Simulation summary

Q: What does harmonic transition-state theory on optB88-vdW//rev-vdW-DF2 give for the reaction Rh(CH2CHCH2)(CO)* → Rh(CO)* + CH2CHCH2* on Rh(100) (remark: the same calculation in rev-vdW-DF2 missed its lab check on barriers)?
A: The log10 of the forward rate constant in s⁻¹ (200 °C) is 11.0, the log10 of the forward rate constant in s⁻¹ (300 °C) is 11.3, the log10 of the forward rate constant in s⁻¹ (400 °C) is 11.5 and the log10 of the backward rate constant in s⁻¹ (300 °C, per site at unit coverages) is 11.5.